{"formula": "ruthenium monosilicide (RuSi)", "sg": "Pm-3m, #221", "case": "freestanding 0.44-nm-thick (100)-oriented thin film, 3 atomic layers, both faces Si-terminated, 300 K, current along [010]", "xc": "PBEsol on rescaled r2SCAN geometries", "remark": "not checked against measurements", "conductance per unit width in the ballistic limit (Fermi energy shifted by -0.2 eV) [G₀/nm]": 4.78, "conductance per unit width in the ballistic limit (Fermi energy shifted by -0.1 eV) [G₀/nm]": 4.91, "conductance per unit width in the ballistic limit (Fermi energy shifted by +0.1 eV) [G₀/nm]": 5.46, "conductance per unit width in the ballistic limit (Fermi energy shifted by +0.2 eV) [G₀/nm]": 5.89}
{"formula": "iridium (Ir)", "sg": "Fm-3m, #225", "case": "freestanding 0.68-nm-thick (110)-oriented thin film, 5 atomic layers, with 9.5 O atoms/nm² adsorbed in an ordered layer on the top face, 300 K, current along [1-10]", "xc": "DFT-r2SCAN", "remark": "not checked against measurements", "conductance per unit width in the ballistic limit (Fermi energy shifted by -0.2 eV) [G₀/nm]": 10.2, "conductance per unit width in the ballistic limit (Fermi energy shifted by -0.1 eV) [G₀/nm]": 10.1, "conductance per unit width in the ballistic limit (Fermi energy shifted by +0.1 eV) [G₀/nm]": 11.8, "conductance per unit width in the ballistic limit (Fermi energy shifted by +0.2 eV) [G₀/nm]": 14.2}
{"formula": "rhodium aluminide (RhAl)", "sg": "Pm-3m, #221", "case": "freestanding 3.13-nm-thick (100)-oriented thin film, 21 atomic layers, both faces Al-terminated, 300 K, current along [011]", "xc": "PBEsol on rescaled r2SCAN geometries", "remark": "not checked against measurements", "ballistic-limit G/W [G₀/nm]": 20.1, "ballistic Landauer conductance per cross-sectional area G/A [×10¹⁵ S/m²]": 0.498, "(G_bal/A)/(G_bal/A)_bulk": 1.18, "conductivity ratio σ/σ_bulk assuming equal, constant relaxation times": 0.877, "fraction of the ballistic conductance carried by the more conductive spin channel [%]": 50}
{"formula": "cobalt disilicide (CoSi2)", "sg": "Fm-3m, #225", "case": "freestanding 0.71-nm-thick (100)-oriented thin film, 5 atomic layers, both faces Si-terminated, with 7.1 F atoms/nm² adsorbed in an ordered layer on the top face, 300 K, current along [001]", "xc": "PBEsol on rescaled r2SCAN geometries", "remark": "not checked against measurements", "conductance per unit width in the ballistic limit (Fermi energy shifted by -0.2 eV) [G₀/nm]": 7.73, "conductance per unit width in the ballistic limit (Fermi energy shifted by -0.1 eV) [G₀/nm]": 7.00, "conductance per unit width in the ballistic limit (Fermi energy shifted by +0.1 eV) [G₀/nm]": 7.02, "conductance per unit width in the ballistic limit (Fermi energy shifted by +0.2 eV) [G₀/nm]": 6.93}
{"formula": "Cu", "sg": "Fm-3m", "case": "free-standing 1.24 nm thick (111) film, 6 atomic layers, with 9 O atoms/nm² adsorbed in an ordered layer on the top face, 300 K, current along [10-1]", "xc": "PBEsol on rescaled r2SCAN geometries", "remark": "not checked against measurements; functionals differ widely on its moments", "conductance per unit width in the ballistic limit (Fermi energy shifted by -0.2 eV) [G₀/nm]": 11.4, "conductance per unit width in the ballistic limit (Fermi energy shifted by -0.1 eV) [G₀/nm]": 12.0, "conductance per unit width in the ballistic limit (Fermi energy shifted by +0.1 eV) [G₀/nm]": 11.9, "conductance per unit width in the ballistic limit (Fermi energy shifted by +0.2 eV) [G₀/nm]": 13.5}
{"formula": "MoP", "sg": "P-6m2", "case": "free-standing 1.13 nm thick (11-20) film, 7 atomic layers, 300 K, current along [1-100]", "xc": "PBEsol + non-self-consistent spin-orbit coupling on rescaled r2SCAN geometries", "remark": "not checked against measurements; functionals differ widely on its moments", "ballistic-limit G/W [G₀/nm]": 3.41, "ballistic Landauer conductance per cross-sectional area G/A [×10¹⁵ S/m²]": 0.235, "(G_bal/A)/(G_bal/A)_bulk": 0.380, "conductivity ratio σ/σ_bulk assuming equal, constant relaxation times": 0.120}
{"formula": "nickel monoaluminide (NiAl)", "sg": "Pm-3m, #221", "case": "freestanding 0.43-nm-thick (100)-oriented thin film, 3 atomic layers, both faces Al-terminated, 300 K, current along [010]", "xc": "DFT-r2SCAN", "remark": "not checked against measurements", "conductance per unit width in the ballistic limit (Fermi energy shifted by -0.2 eV) [G₀/nm]": 7.36, "conductance per unit width in the ballistic limit (Fermi energy shifted by -0.1 eV) [G₀/nm]": 8.05, "conductance per unit width in the ballistic limit (Fermi energy shifted by +0.1 eV) [G₀/nm]": 8.65, "conductance per unit width in the ballistic limit (Fermi energy shifted by +0.2 eV) [G₀/nm]": 8.84}
{"formula": "metallic rhodium (Rh)", "sg": "Fm-3m, #225", "case": "freestanding 0.95-nm-thick (100)-oriented thin film, 5 atomic layers, 300 K, current along [011]", "xc": "DFT-r2SCAN", "remark": "not checked against measurements", "conductance per unit width in the ballistic limit (Fermi energy shifted by -0.2 eV) [G₀/nm]": 23.0, "conductance per unit width in the ballistic limit (Fermi energy shifted by -0.1 eV) [G₀/nm]": 21.9, "conductance per unit width in the ballistic limit (Fermi energy shifted by +0.1 eV) [G₀/nm]": 22.9, "conductance per unit width in the ballistic limit (Fermi energy shifted by +0.2 eV) [G₀/nm]": 23.0}
{"formula": "cobalt (Co)", "sg": "P63/mmc, #194", "case": "freestanding 0.99-nm-thick (0001)-oriented thin film, 5 atomic layers, 300 K, current along [11-20]", "xc": "r2SCAN on rescaled PBEsol geometries", "remark": "not checked against measurements; a lower magnetic state may have been missed", "ballistic-limit G/W [G₀/nm]": 15.3, "ballistic Landauer conductance per cross-sectional area G/A [×10¹⁵ S/m²]": 1.19, "(G_bal/A)/(G_bal/A)_bulk": 1.12, "conductivity ratio σ/σ_bulk assuming equal, constant relaxation times": 1.16, "percentage of ballistic conductance carried by majority-spin electrons [%]": 48}
{"formula": "tantalum metal (Ta)", "sg": "Im-3m, #229", "case": "freestanding 3.04-nm-thick (110)-oriented thin film, 13 atomic layers, 300 K, current along [1-1-1]", "xc": "PBEsol + non-self-consistent spin-orbit coupling on rescaled r2SCAN geometries", "remark": "not checked against measurements; a lower magnetic state may have been missed", "conductance per unit width in the ballistic limit (Fermi energy shifted by -0.2 eV) [G₀/nm]": 60.7, "conductance per unit width in the ballistic limit (Fermi energy shifted by -0.1 eV) [G₀/nm]": 59.0, "conductance per unit width in the ballistic limit (Fermi energy shifted by +0.1 eV) [G₀/nm]": 51.9, "conductance per unit width in the ballistic limit (Fermi energy shifted by +0.2 eV) [G₀/nm]": 49.1}
{"formula": "copper dialuminide (CuAl2)", "sg": "I4/mcm, #140", "case": "freestanding 0.75-nm-thick (101)-oriented thin film, 12 atomic layers, both faces Al-terminated and cut 0.34 Å above the next Cu layer, with 4.3 H atoms/nm² adsorbed in an ordered layer on the top face, 300 K, current along [010]", "xc": "RPBE on rescaled r2SCAN geometries", "remark": "not checked against measurements", "conductance per unit width in the ballistic limit (Fermi energy shifted by -0.2 eV) [G₀/nm]": 5.28, "conductance per unit width in the ballistic limit (Fermi energy shifted by -0.1 eV) [G₀/nm]": 4.64, "conductance per unit width in the ballistic limit (Fermi energy shifted by +0.1 eV) [G₀/nm]": 5.45, "conductance per unit width in the ballistic limit (Fermi energy shifted by +0.2 eV) [G₀/nm]": 5.52}
{"formula": "dimolybdenum nitride (Mo2N)", "sg": "I41/amd, #141", "case": "freestanding 0.64-nm-thick (100)-oriented thin film, 3 atomic layers, 300 K, current along [010]", "xc": "DFT-r2SCAN", "remark": "not checked against measurements", "conductance per unit width in the ballistic limit (Fermi energy shifted by -0.2 eV) [G₀/nm]": 5.20, "conductance per unit width in the ballistic limit (Fermi energy shifted by -0.1 eV) [G₀/nm]": 5.80, "conductance per unit width in the ballistic limit (Fermi energy shifted by +0.1 eV) [G₀/nm]": 4.07, "conductance per unit width in the ballistic limit (Fermi energy shifted by +0.2 eV) [G₀/nm]": 5.38}
{"formula": "gold (Au)", "sg": "Fm-3m, #225", "case": "freestanding 0.44-nm-thick (110)-oriented thin film, 3 atomic layers, 300 K, current along [001]", "xc": "PBEsol + non-self-consistent spin-orbit coupling on rescaled r2SCAN geometries", "remark": "not checked against measurements", "ballistic-limit G/W [G₀/nm]": 4.63, "ballistic Landauer conductance per cross-sectional area G/A [×10¹⁵ S/m²]": 0.829, "(G_bal/A)/(G_bal/A)_bulk": 0.938, "conductivity ratio σ/σ_bulk assuming equal, constant relaxation times": 0.718}
{"formula": "tungsten disilicide (WSi2)", "sg": "I4/mmm, #139", "case": "freestanding 0.68-nm-thick (110)-oriented thin film, 3 atomic layers, 300 K, current along [1-10]", "xc": "PBEsol on rescaled r2SCAN geometries", "remark": "not checked against measurements", "ballistic-limit G/W [G₀/nm]": 7.33, "ballistic Landauer conductance per cross-sectional area G/A [×10¹⁵ S/m²]": 0.835, "(G_bal/A)/(G_bal/A)_bulk": 6.07, "conductivity ratio σ/σ_bulk assuming equal, constant relaxation times": 3.56}
{"formula": "molybdenum (Mo)", "sg": "Im-3m, #229", "case": "freestanding 0.16-nm-thick (100)-oriented thin film, 1 atomic layer, 300 K, current along [011]", "xc": "RPBE on rescaled r2SCAN geometries", "remark": "not checked against measurements; the relaxation wasn't fully converged", "conductance per unit width in the ballistic limit (Fermi energy shifted by -0.2 eV) [G₀/nm]": 4.82, "conductance per unit width in the ballistic limit (Fermi energy shifted by -0.1 eV) [G₀/nm]": 4.22, "conductance per unit width in the ballistic limit (Fermi energy shifted by +0.1 eV) [G₀/nm]": 3.64, "conductance per unit width in the ballistic limit (Fermi energy shifted by +0.2 eV) [G₀/nm]": 4.16}
{"formula": "CoSi", "sg": "P213", "case": "free-standing 0.22 nm thick (100) film, 4 atomic layers, both faces Co/Si-terminated and cut 0.87 Å above the next Co/Si layer, 300 K, current along the more conductive in-plane <100> axis", "xc": "PBEsol on rescaled r2SCAN geometries", "remark": "not checked against measurements; the relaxation wasn't fully converged; functionals differ widely on its moments", "ballistic-limit G/W [G₀/nm]": 3.05, "ballistic Landauer conductance per cross-sectional area G/A [×10¹⁵ S/m²]": 1.08, "(G_bal/A)/(G_bal/A)_bulk": 14.3, "conductivity ratio σ/σ_bulk assuming equal, constant relaxation times": 34.8, "percentage of ballistic conductance carried by majority-spin electrons [%]": 44}
{"formula": "niobium arsenide (NbAs)", "sg": "I41md, #109", "case": "freestanding 0.59-nm-thick (001)-oriented thin film, 4 atomic layers, unlike faces with the top one Nb-terminated, with 8.3 F atoms/nm² adsorbed in an ordered layer on the top face, 300 K, current along the more conductive in-plane <100> axis", "xc": "PBEsol on rescaled r2SCAN geometries", "remark": "not checked against measurements; functionals differ widely on its moments", "ballistic-limit G/W [G₀/nm]": 5.68, "ballistic Landauer conductance per cross-sectional area G/A [×10¹⁵ S/m²]": 0.753, "(G_bal/A)/(G_bal/A)_bulk": 13.9, "conductivity ratio σ/σ_bulk assuming equal, constant relaxation times": 10.6, "ballistic conductance normalised by that of the bare film for the same transport direction": 1.42}
{"formula": "platinum silicide (PtSi)", "sg": "Pnma, #62", "case": "freestanding 0.56-nm-thick (100)-oriented thin film, 8 atomic layers, both faces Si-terminated and cut 0.96 Å above the next Pt layer, 300 K, current along [001]", "xc": "DFT-r2SCAN", "remark": "not checked against measurements", "conductance per unit width in the ballistic limit (Fermi energy shifted by -0.2 eV) [G₀/nm]": 6.33, "conductance per unit width in the ballistic limit (Fermi energy shifted by -0.1 eV) [G₀/nm]": 6.38, "conductance per unit width in the ballistic limit (Fermi energy shifted by +0.1 eV) [G₀/nm]": 3.35, "conductance per unit width in the ballistic limit (Fermi energy shifted by +0.2 eV) [G₀/nm]": 2.63}
{"formula": "tantalum mononitride (TaN)", "sg": "P-6m2, #187", "case": "freestanding 1.78-nm-thick (10-10)-oriented thin film, 14 atomic layers, unlike faces with the top one Ta-terminated, 300 K, current along [0001]", "xc": "PBEsol on rescaled r2SCAN geometries", "remark": "not checked against measurements", "conductance per unit width in the ballistic limit (Fermi energy shifted by -0.2 eV) [G₀/nm]": 9.30, "conductance per unit width in the ballistic limit (Fermi energy shifted by -0.1 eV) [G₀/nm]": 9.70, "conductance per unit width in the ballistic limit (Fermi energy shifted by +0.1 eV) [G₀/nm]": 5.42, "conductance per unit width in the ballistic limit (Fermi energy shifted by +0.2 eV) [G₀/nm]": 4.32}
{"formula": "NiSi", "sg": "Pnma", "case": "free-standing 0.84 nm thick (001) film, 12 atomic layers, both faces Si-terminated and cut 0.59 Å above the next Ni layer, with 5.9 Cl atoms/nm² adsorbed in an ordered layer on the top face, 300 K, current along [010]", "xc": "DFT-r2SCAN", "remark": "not checked against measurements", "ballistic-limit G/W [G₀/nm]": 5.38, "ballistic Landauer conductance per cross-sectional area G/A [×10¹⁵ S/m²]": 0.499, "(G_bal/A)/(G_bal/A)_bulk": 0.881, "conductivity ratio σ/σ_bulk assuming equal, constant relaxation times": 0.711}
{"formula": "molybdenum disilicide (MoSi2)", "sg": "I4/mmm, #139", "case": "freestanding 2.96-nm-thick (101)-oriented thin film, 30 atomic layers, both faces Si-terminated and cut 0.99 Å above the next Mo layer, 300 K, current along [1-1-1]", "xc": "PBEsol + non-self-consistent spin-orbit coupling on rescaled r2SCAN geometries", "remark": "not checked against measurements", "conductance per unit width in the ballistic limit (Fermi energy shifted by -0.2 eV) [G₀/nm]": 7.97, "conductance per unit width in the ballistic limit (Fermi energy shifted by -0.1 eV) [G₀/nm]": 8.12, "conductance per unit width in the ballistic limit (Fermi energy shifted by +0.1 eV) [G₀/nm]": 7.96, "conductance per unit width in the ballistic limit (Fermi energy shifted by +0.2 eV) [G₀/nm]": 6.80}
{"formula": "Al3Sc", "sg": "Pm-3m", "case": "free-standing 0.61 nm thick (100) film, 3 atomic layers, both faces Al-terminated, with 6 F atoms/nm² adsorbed in an ordered layer on the top face, 300 K, current along [011]", "xc": "PBEsol on rescaled r2SCAN geometries", "remark": "not checked against measurements", "conductance per unit width in the ballistic limit (Fermi energy shifted by -0.2 eV) [G₀/nm]": 4.12, "conductance per unit width in the ballistic limit (Fermi energy shifted by -0.1 eV) [G₀/nm]": 4.40, "conductance per unit width in the ballistic limit (Fermi energy shifted by +0.1 eV) [G₀/nm]": 5.80, "conductance per unit width in the ballistic limit (Fermi energy shifted by +0.2 eV) [G₀/nm]": 5.77}
{"formula": "platinum (Pt)", "sg": "Fm-3m, #225", "case": "freestanding 1.11-nm-thick (110)-oriented thin film, 8 atomic layers, 300 K, current along [001]", "xc": "RPBE on rescaled PBEsol geometries", "remark": "not checked against measurements", "conductance per unit width in the ballistic limit (Fermi energy shifted by -0.2 eV) [G₀/nm]": 23.2, "conductance per unit width in the ballistic limit (Fermi energy shifted by -0.1 eV) [G₀/nm]": 25.0, "conductance per unit width in the ballistic limit (Fermi energy shifted by +0.1 eV) [G₀/nm]": 18.9, "conductance per unit width in the ballistic limit (Fermi energy shifted by +0.2 eV) [G₀/nm]": 15.3}
{"formula": "ruthenium metal (Ru)", "sg": "P63/mmc, #194", "case": "freestanding 0.64-nm-thick (0001)-oriented thin film, 3 atomic layers, with 7.9 F atoms/nm² adsorbed in an ordered layer on the top face, 300 K, current along [11-20]", "xc": "PBEsol on rescaled r2SCAN geometries", "remark": "not checked against measurements", "conductance per unit width in the ballistic limit (Fermi energy shifted by -0.2 eV) [G₀/nm]": 11.5, "conductance per unit width in the ballistic limit (Fermi energy shifted by -0.1 eV) [G₀/nm]": 11.7, "conductance per unit width in the ballistic limit (Fermi energy shifted by +0.1 eV) [G₀/nm]": 11.9, "conductance per unit width in the ballistic limit (Fermi energy shifted by +0.2 eV) [G₀/nm]": 11.9}
{"formula": "elemental silver (Ag)", "sg": "Fm-3m, #225", "case": "freestanding 1.85-nm-thick (100)-oriented thin film, 9 atomic layers, 300 K, current along [001]", "xc": "RPBE on rescaled r2SCAN geometries", "remark": "not checked against measurements", "ballistic-limit G/W [G₀/nm]": 18.8, "ballistic Landauer conductance per cross-sectional area G/A [×10¹⁵ S/m²]": 0.771, "(G_bal/A)/(G_bal/A)_bulk": 0.937, "conductivity ratio σ/σ_bulk assuming equal, constant relaxation times": 0.881}
{"formula": "W", "sg": "Im-3m", "case": "free-standing 0.67 nm thick (110) film, 3 atomic layers, with 7 F atoms/nm² adsorbed in an ordered layer on the top face, 300 K, current along [1-1-1]", "xc": "PBEsol on rescaled r2SCAN geometries", "remark": "not checked against measurements", "ballistic-limit G/W [G₀/nm]": 8.68, "ballistic Landauer conductance per cross-sectional area G/A [×10¹⁵ S/m²]": 1.00, "(G_bal/A)/(G_bal/A)_bulk": 1.05, "conductivity ratio σ/σ_bulk assuming equal, constant relaxation times": 0.672, "ballistic conductance normalised by that of the bare film for the same transport direction": 0.675}
{"formula": "cobalt aluminide (CoAl)", "sg": "Pm-3m, #221", "case": "freestanding 1.84-nm-thick (100)-oriented thin film, 13 atomic layers, both faces Al-terminated, 300 K, current along [010]", "xc": "r2SCAN on rescaled PBEsol geometries", "remark": "not checked against measurements", "ballistic-limit G/W [G₀/nm]": 11.9, "ballistic Landauer conductance per cross-sectional area G/A [×10¹⁵ S/m²]": 0.504, "(G_bal/A)/(G_bal/A)_bulk": 1.21, "conductivity ratio σ/σ_bulk assuming equal, constant relaxation times": 1.31, "percentage of ballistic conductance carried by majority-spin electrons [%]": 69}
{"formula": "niobium metal (Nb)", "sg": "Im-3m, #229", "case": "freestanding 2.99-nm-thick (100)-oriented thin film, 18 atomic layers, 300 K, current along [011]", "xc": "RPBE on rescaled r2SCAN geometries", "remark": "not checked against measurements", "ballistic-limit G/W [G₀/nm]": 51.0, "ballistic Landauer conductance per cross-sectional area G/A [×10¹⁵ S/m²]": 1.31, "(G_bal/A)/(G_bal/A)_bulk": 0.716, "conductivity ratio σ/σ_bulk assuming equal, constant relaxation times": 0.622}
{"formula": "ruthenium aluminide (RuAl)", "sg": "Pm-3m, #221", "case": "freestanding 0.84-nm-thick (110)-oriented thin film, 4 atomic layers, 300 K, current along [1-10]", "xc": "PBEsol on rescaled r2SCAN geometries", "remark": "not checked against measurements; functionals differ widely on its moments", "conductance per unit width in the ballistic limit (Fermi energy shifted by -0.2 eV) [G₀/nm]": 10.3, "conductance per unit width in the ballistic limit (Fermi energy shifted by -0.1 eV) [G₀/nm]": 9.63, "conductance per unit width in the ballistic limit (Fermi energy shifted by +0.1 eV) [G₀/nm]": 8.68, "conductance per unit width in the ballistic limit (Fermi energy shifted by +0.2 eV) [G₀/nm]": 7.72}
{"formula": "titanium mononitride (TiN)", "sg": "Fm-3m, #225", "case": "freestanding 0.61-nm-thick (111)-oriented thin film, 5 atomic layers, both faces Ti-terminated, 300 K, current along [1-21]", "xc": "RPBE on rescaled r2SCAN geometries", "remark": "not checked against measurements", "conductance per unit width in the ballistic limit (Fermi energy shifted by -0.2 eV) [G₀/nm]": 6.26, "conductance per unit width in the ballistic limit (Fermi energy shifted by -0.1 eV) [G₀/nm]": 5.54, "conductance per unit width in the ballistic limit (Fermi energy shifted by +0.1 eV) [G₀/nm]": 5.22, "conductance per unit width in the ballistic limit (Fermi energy shifted by +0.2 eV) [G₀/nm]": 5.75}
{"formula": "osmium (Os)", "sg": "P63/mmc, #194", "case": "freestanding 0.43-nm-thick (0001)-oriented thin film, 2 atomic layers, 300 K, current along [1-100]", "xc": "PBEsol + non-self-consistent spin-orbit coupling on rescaled r2SCAN geometries", "remark": "not checked against measurements", "ballistic-limit G/W [G₀/nm]": 8.47, "ballistic Landauer conductance per cross-sectional area G/A [×10¹⁵ S/m²]": 1.53, "(G_bal/A)/(G_bal/A)_bulk": 1.40, "conductivity ratio σ/σ_bulk assuming equal, constant relaxation times": 1.07}
{"formula": "AlIr", "sg": "Pm-3m, #221", "case": "freestanding 4.02-nm-thick (110)-oriented thin film, 19 atomic layers, 300 K, current along [1-10]", "xc": "PBEsol on rescaled r2SCAN geometries", "remark": "not checked against measurements", "ballistic-limit G/W [G₀/nm]": 13.9, "ballistic Landauer conductance per cross-sectional area G/A [×10¹⁵ S/m²]": 0.268, "(G_bal/A)/(G_bal/A)_bulk": 0.837, "conductivity ratio σ/σ_bulk assuming equal, constant relaxation times": 0.627}